First-principles data

At the r2SCAN+rVV10 level, the reaction O-Hf(C5H5)(NMe2)(OH)* + H2O → O-Hf(C5H5)(OH)2* + HNMe2 (co-reactant's ligand exchange; following O-H* + HfCp(NMe2)3 → O-Hf(C5H5)(NMe2)2* + HNMe2 and then O-Hf(C5H5)(NMe2)2* + H2O → O-Hf(C5H5)(NMe2)(OH)* + HNMe2; the grafted Hf is bonded to one O of the surface) on alpha-cristobalite SiO₂ (101) surface, single silanol coverage 4.9 /nm² (1.63 nm² cell) (remark: this method missed its lab check on barriers) shows an Ea from the adsorbed state of 0.24 eV, a transition-state energy relative to the separated reactants of -0.53 eV, a reverse barrier height with respect to the products in their adsorbed state of 0.89 eV and an overall reaction barrier, maximum energy rise from any state to a subsequent state, including product desorption of 0.84 eV.